r2SCAN+rVV10 gives Na8SnSb4 (Fd-3m) a field gradient Vzz (Sn) of 0.00 ×10²¹ V/m², a field gradient Vzz (Sb) of 33.0 ×10²¹ V/m², a field gradient's asymmetry (Sb) of 0.00, a quadrupole coupling size (Sb) of 433 MHz and a highest NQR line (Sb) of 130 MHz.
DFT (r2SCAN) predicts that CuAl (P4/nmm) has a field gradient Vzz (Cu) of -1.76 ×10²¹ V/m², a field gradient's asymmetry (Cu) of 0.00, a quadrupole coupling size (Cu) of 9.35 MHz, a highest NQR line (Cu) of 4.68 MHz, a field gradient Vzz (Al) of -1.51 ×10²¹ V/m² and a field gradient's asymmetry (Al) of 0.00.
DFT (r2SCAN) gives La3Co2In7 (Cmmm) a field gradient Vzz (Co) of -3.72 ×10²¹ V/m², a field gradient's asymmetry (Co) of 0.74, a quadrupole coupling size (Co) of 37.8 MHz and a highest NQR line (Co) of 7.63 MHz.
r2SCAN+rVV10 predicts that Sr6Sb2AsSe (P21/c) has a field gradient Vzz (Sb) of -6.87 ×10²¹ V/m², a field gradient's asymmetry (Sb) of 0.78, a quadrupole coupling size (Sb) of 90.3 MHz, a highest NQR line (Sb) of 24.8 MHz, a field gradient Vzz (As) of -5.62 ×10²¹ V/m² and a field gradient's asymmetry (As) of 0.98.
DFT (r2SCAN) gives ScPdSn (P-62m) a field gradient Vzz (Sc) of -1.07 ×10²¹ V/m², a field gradient's asymmetry (Sc) of 0.72, a quadrupole coupling size (Sc) of 5.68 MHz, a highest NQR line (Sc) of 1.15 MHz, a field gradient Vzz (Pd) of 2.40 ×10²¹ V/m² and a field gradient's asymmetry (Pd) of 0.09.
DFT (r2SCAN) gives SrPtZn11 (C2/m) a field gradient Vzz (Sr) of -3.41 ×10²¹ V/m², a field gradient's asymmetry (Sr) of 0.75, a quadrupole coupling size (Sr) of 25.2 MHz and a highest NQR line (Sr) of 3.99 MHz.
DFT (r2SCAN) predicts that VPd6Hg (P4/mmm) has a field gradient Vzz (V) of 2.38 ×10²¹ V/m², a field gradient's asymmetry (V) of 0.00, a quadrupole coupling size (V) of 2.99 MHz and a highest NQR line (V) of 0.641 MHz.
DFT (r2SCAN) gives TiNiPdCu (I-4m2) a field gradient Vzz (Cu) of -4.49 ×10²¹ V/m², a field gradient's asymmetry (Cu) of 0.00, a quadrupole coupling size (Cu) of 23.9 MHz and a highest NQR line (Cu) of 11.9 MHz.
DFT (r2SCAN) predicts that BaZnSiO4 (Cm) has a field gradient Vzz (Ba) of 9.14 ×10²¹ V/m², a field gradient's asymmetry (Ba) of 0.45, a quadrupole coupling size (Ba) of 52.2 MHz, a highest NQR line (Ba) of 27.0 MHz, a field gradient Vzz (Zn) of 1.56 ×10²¹ V/m² and a field gradient's asymmetry (Zn) of 0.95.
DFT (r2SCAN) gives La2In8Sn (P4/mmm) a field gradient Vzz (La) of 2.92 ×10²¹ V/m², a field gradient's asymmetry (La) of 0.00, a quadrupole coupling size (La) of 14.6 MHz, a highest NQR line (La) of 3.12 MHz, a field gradient Vzz (Sn) of 10.1 ×10²¹ V/m² and a field gradient's asymmetry (Sn) of 0.00.
DFT (r2SCAN) gives La2Te4O11 (C2/c) a field gradient Vzz (La) of -6.04 ×10²¹ V/m², a field gradient's asymmetry (La) of 0.70, a quadrupole coupling size (La) of 30.1 MHz and a highest NQR line (La) of 6.11 MHz.
DFT (r2SCAN) gives Ag2Sc2US6 (C2/m) a field gradient Vzz (Ag) of 11.0 ×10²¹ V/m², a field gradient's asymmetry (Ag) of 0.66, a field gradient Vzz (Sc) of -0.74 ×10²¹ V/m², a field gradient's asymmetry (Sc) of 0.88, a quadrupole coupling size (Sc) of 3.96 MHz and a highest NQR line (Sc) of 0.778 MHz.